crystal & space group & system & method & remark & result & observed \\
\hline
Mo2C(010) surface & Pnnm & 10.4 Å film & HISS & - & calculated band gap 0.0 eV & bulk Mo2C (phase not stated): band gap 0 eV (a metal, no gap) \\
LaScZn4 & F-43m & neutral Zn vacancy, 24-atom cell & r2SCAN & - & density of states within about 0.4 eV of the Fermi level 0.642 states/eV per atom & - \\
RbAuTe & P6_3/mmc & substitutional As on the Te site, 1 in 8 & r2SCAN & - & substitution energy 1.0 eV & - \\
La3PSe2 & Immm & - & r2SCAN+SOC & - & density of states within about 0.4 eV of the Fermi level 0.455 states/eV per atom & - \\
HfTaMn2(110) surface & P4/mmm & 8.7 Å film & BEEF-vdW & - & work function 4.6 eV & - \\
HfPt8 & I4/mmm & neutral Pt vacancy (next to 2 Hf and 10 Pt), 27-atom cell & HISS & - & density of states within about 0.4 eV of the Fermi level 0.582 states/eV per atom & - \\
ilmenite NiTiO3 & - & substitutional Cu on the Ni site, 25% Cu & DD-r2SCANH & not the ground state & net spin moment of the cell 7 μB; largest spin moment on one atom 1.711 μB & - \\
Ge4SeTe3 & Cm & neutral Te vacancy (site 1 of 3), 32-atom cell, from the pure elements & HSE06 & doubtful: it includes the strain energy of another functional's geometry & defect formation energy 2.1 eV & - \\
Na2TiO3 & - & (001) film, about 8 Å thick, with Ag for the outermost Na & HSE06 & - & calculated band gap 3.9 eV & - \\
MgCd2ZnSe4 & P-42m & neutral Zn-on-Cd antisite, 32-atom cell & DD-r2SCANH & - & calculated widest gap near the Fermi level 2.601 eV; calculated gap between filled and empty levels 2.601 eV & - \\
wurtzite BeO & - & substitutional H on the O site, 1 in 36 & PBEsol & - & substitution energy 9.0 eV & - \\
MgBe2P2(11-20) surface & P-3m1 & 12.7 Å film & r2SCAN & - & calculated band gap 1.1 eV & - \\
WSi3C4(010) surface & Cm & 4.6 Å film & PET-OMAD-S (machine-learned potential) & - & surface energy 2.2 J/m2 & - \\
Sc6Al2O & Fm-3m & C substituting for O, 1 in 4 & BEEF-vdW & - & density of states within about 0.4 eV of the Fermi level 0.959 states/eV per atom & - \\
MgSn2Sb2 & Cmc2_1 & - & OFR2 & doubtful: it includes the strain energy of another functional's geometry & energy of formation 0.0 eV/atom & - \\
AuAgIn & I4mm & - & r2SCAN & - & volume 19 Å³/atom & - \\